Computed values

[r2SCAN meta-GGA] CdZn5Te6 (space group P3m1, trigonal), antimony replacing zinc (Sb_Zn) (site 4 of 5), 1/15 substitution (remark: doubtful: two programs disagree under PBEsol): net spin moment of the cell = 1 μB
[DFT (PBEsol)] CdSn3Se4 (space group R-3m), (10-10) surface, 4.8 Å film (remark: doubtful: the cells may differ in a second way, such as a distortion that only some of them made, so their differences needn't come from the stated change): distance between the film's outermost nuclei = 5.771 Å
[rVV10] Au3Te6Br2Cl (space group P1, triclinic): mean distance from Br to its nearest neighbour = 3.016 Å
[MS-B86bl] Cr2Se2ClI (space group Pmm2, orthorhombic), 2D sheet, 2L (remark: doubtful: the gap is so narrow that the bands may be crossed or inverted): calculated band gap = 0.0 eV
[HSE06 hybrid DFT] Y2Pd6B (space group R-3m, rhombohedral), (10-11) facet, film thickness 9.7 Å (remark: doubtful): density of states within about 0.2 eV of the Fermi level = 0.272 states/eV per atom
[optB86b-vdW] stannite Cu2CdSnS4 (space group I-42m), Ca substituting for Cu, 25% Ca: calculated widest gap near the Fermi level = 0.597 eV, calculated gap between filled and empty levels = 0.000 eV [expt.: undoped Cu2CdSnS4 (tetragonal, I-42m): band gap = 1.4 eV]
[HSE12] WSTe (space group Pmma), sheet, 3 layers: calculated smallest direct gap = 1.776 eV
[r2SCAN meta-GGA] CsCaSbCl6 (space group P312, trigonal): mean electron mass = 1.37 electron masses
[r2SCAN meta-GGA] Cr6GaAs (space group Pm-3, cubic), mercury replacing gallium (Hg_Ga), 1/4 substitution: density of states within about 0.4 eV of the Fermi level = 0.778 states/eV per atom
[HSEsol] Ta2Ni4AlGe5 (space group I4/mmm, tetragonal): volume = 13 Å³ per atom
[r2SCAN meta-GGA] Li2Ba2SbBi (space group P-6m2): volume = 33 Å³ per atom
[LAK] TiSn2S6 (space group P-31m, trigonal) (remark: doubtful: it includes the strain energy of another functional's geometry): energy of formation = -0.8 eV per atom